Simulation summary

Sc5SiTe4 (space group I4/m) by r2SCAN → slope of ln(magnetic moment) vs. ln(volume) 0.88, bulk modulus of elasticity 63.6 GPa
EuPdP (space group P6$_3$/mmc, hexagonal) by r2SCAN → slope of ln(magnetic moment) vs. ln(volume) 0.08, bulk modulus of elasticity 84.8 GPa
Nd5Fe2B6 (space group R-3m) by r2SCAN (remark: 4f moments left out) → slope of ln(magnetic moment) vs. ln(volume) 3.40, bulk modulus of elasticity 66.8 GPa
BaCr$_5$Se$_8$ (space group C2/m, monoclinic) by r2SCAN → slope of ln(magnetic moment) vs. ln(volume) 0.35, bulk modulus of elasticity 60.7 GPa
Mn$_3$Si (space group Pm$\bar{3}$n, cubic) by r2SCAN → slope of ln(magnetic moment) vs. ln(volume) 1.40, bulk modulus of elasticity 80.9 GPa
Mn$_2$FeAlC (space group P4/mmm, tetragonal) by r2SCAN → slope of ln(magnetic moment) vs. ln(volume) 0.95, bulk modulus of elasticity 135 GPa
V$_4$PdPt$_5$ (space group P4/mmm, tetragonal) by r2SCAN → slope of ln(magnetic moment) vs. ln(volume) 5.03, bulk modulus of elasticity 218 GPa
Sc$_8$PdAu$_2$ (space group C2/m, monoclinic) by r2SCAN → slope of ln(magnetic moment) vs. ln(volume) 0.11, bulk modulus of elasticity 80.6 GPa
Zr$_2$Ru$_4$Ga$_3$ (space group C2/m, monoclinic) by r2SCAN → slope of ln(magnetic moment) vs. ln(volume) 4.46, bulk modulus of elasticity 189 GPa
Cr$_2$TiSe$_6$ (space group C2/m, monoclinic) by r²SCAN+rVV10 → slope of ln(magnetic moment) vs. ln(volume) 0.37, bulk modulus of elasticity 36.8 GPa
Zr$_2$Co$_2$Al (space group Immm, orthorhombic) by r2SCAN → slope of ln(magnetic moment) vs. ln(volume) 13.3, bulk modulus of elasticity 137 GPa
L21 Pd$_2$MnAl by r2SCAN → slope of ln(magnetic moment) vs. ln(volume) 0.28, bulk modulus of elasticity 154 GPa